Calculated properties

When a single gas-phase pair of neutral Na and Mg atoms (positive sign corresponds to δ+ on Mg, lowest electronic state obtained) is calculated with scalar-relativistic r2SCAN, the dipole moment (0.35 Å apart) is -1.03 D, the dipole moment (0.4 Å apart) is -1.12 D, the dipole moment (0.45 Å apart) is -1.17 D, the dipole moment (0.5 Å apart) is -1.19 D, the dipole moment (0.6 Å apart) is 0.12 D and the dipole moment (0.7 Å apart) is 0.08 D.